Simulation summary

AlBr<sub>2</sub>I on the Al-terminated (110) surface of D0₂₃ ZrAl<sub>3</sub>
functional: rev-vdW-DF2
shortest bond from adsorbate Al to surface Zr: 2.79 Å
shortest bond from adsorbate Al to surface Al: 2.83 Å
shortest bond from adsorbate Br to surface Al: 2.52 Å
shortest bond from adsorbate I to surface Al: 2.92 Å
longest Al-Br bond length within the adsorbate: 2.62 Å
Al-I bond length within the adsorbate: 2.71 Å